{"compound": "α-quartz SiO2(0001) with 9.7 geminal silanols per nm²", "system": "ordered monolayer of the silanetriol C6H3F5O3Si (O-H* + R-Si(OH)3 → O-Si(OH)2R* + H2O, R = pentafluorophenyl), 3.25 molecules per nm², 2 per cell", "method": "rev-vdW-DF2", "remark": "the silanes aren't cross-linked; includes a rearrangement of the surface", "average number of molecule–surface bonds [per molecule]": 1, "bond length ⟨r(Si_mol–O_surf)⟩ [Å]": 1.64}
{"compound": "Si(111), with one OH on each top Si atom", "system": "ordered monolayer of the aminosilane C10H17NSi (O-H* + R-SiMe2(NMe2) → O-SiMe2R* + HNMe2, R = phenyl), 2.61 molecules per nm², 2 per cell", "method": "rev-vdW-DF2", "average number of molecule–surface bonds [per molecule]": 1, "bond length ⟨r(Si_mol–O_surf)⟩ [Å]": 1.69}
{"compound": "clean monoclinic HfO2(001)", "system": "ordered monolayer of the thiol C7H8S (R-SH → RS* + H*, R = benzyl, H* on a surface anion), 3.79 molecules per nm², 2 per cell", "method": "rev-vdW-DF2", "average number of molecule–surface bonds [per molecule]": 2, "bond length ⟨r(S_mol–Hf_surf)⟩ [Å]": 2.75}
{"compound": "clean cobalt (0001) surface", "system": "ordered monolayer of the carboxylic acid C7HF5O2 (R-COOH → RCOO* + ½ H2, R = pentafluorophenyl), 3.17 molecules per nm², 2 per cell", "method": "rev-vdW-DF2", "average number of molecule–surface bonds [per molecule]": 2, "bond length ⟨r(O_mol–Co_surf)⟩ [Å]": 1.96}
{"compound": "bare rutile SnO2(110)", "system": "ordered monolayer of the phosphonic acid C6H2F5O3P (R-PO(OH)2 → RPO3H* + H*, R = pentafluorophenyl, H* on a surface anion), 1.86 molecules per nm², 2 per cell", "method": "rev-vdW-DF2", "remark": "sensitive to the slab's thickness; protons moved, so the layer isn't quite the equation's product", "average number of molecule–surface bonds [per molecule]": 2, "bond length ⟨r(O_mol–Sn_surf)⟩ [Å]": 2.06}
{"compound": "clean aluminum (111) surface", "system": "ordered monolayer of the carboxylic acid C7H6O2 (R-COOH → RCOO* + ½ H2, R = phenyl), 4.15 molecules per nm², 2 per cell", "method": "rev-vdW-DF2", "average number of molecule–surface bonds [per molecule]": 2, "bond length ⟨r(O_mol–Al_surf)⟩ [Å]": 1.90}
{"compound": "clean gold (111) surface", "system": "ordered monolayer of the phosphonic acid C6H2F5O3P (R-PO(OH)2 → RPO3H* + ½ H2, R = pentafluorophenyl), 2.75 molecules per nm², 1 per cell", "method": "rev-vdW-DF2", "remark": "without the herringbone reconstruction", "average number of molecule–surface bonds [per molecule]": 2, "bond length ⟨r(O_mol–Au_surf)⟩ [Å]": 2.33}
{"compound": "bare RuAl(110)", "system": "ordered monolayer of the carboxylic acid C3H6O2 (R-COOH → RCOO* + ½ H2, R = ethyl), 3.99 molecules per nm², 1 per cell", "method": "rev-vdW-DF2", "remark": "r2SCAN+rVV10's magnetism here may be an artefact", "average number of molecule–surface bonds [per molecule]": 2, "bond length ⟨r(O_mol–Ru_surf)⟩ [Å]": 2.11}
{"compound": "clean platinum (111) surface", "system": "ordered monolayer of the carboxylic acid C7HF5O2 (R-COOH → RCOO* + ½ H2, R = pentafluorophenyl), 3.75 molecules per nm², 2 per cell", "method": "rev-vdW-DF2", "average number of molecule–surface bonds [per molecule]": 2, "bond length ⟨r(O_mol–Pt_surf)⟩ [Å]": 2.12}
{"compound": "surface-hydroxylated alpha-Al2O3(0001) with bridged OH groups at an areal density of 15.3 nm⁻²", "system": "ordered monolayer of the silanetriol C6H3F5O3Si (O-H* + R-Si(OH)3 → O-Si(OH)2R* + H2O, R = pentafluorophenyl), 2.56 molecules per nm², 1 per cell", "method": "rev-vdW-DF2", "remark": "the silanes aren't cross-linked", "average number of molecule–surface bonds [per molecule]": 1, "length of the bond between the molecule's silicon atom and the surface oxygen atom [Å]": 1.66}
{"compound": "bare tetragonal SrTiO3(001), TiO2-ended", "system": "ordered monolayer of C6H6O (R-OH → RO* + H*, R = phenyl, H* on a surface anion), 3.3 molecules per nm², 1 per cell", "method": "rev-vdW-DF2", "average number of molecule–surface bonds [per molecule]": 2, "length of the bond between the molecule's oxygen atom and the surface titanium atom [Å]": 1.88, "length of the bond between the molecule's carbon atom and the surface titanium atom [Å]": 2.77}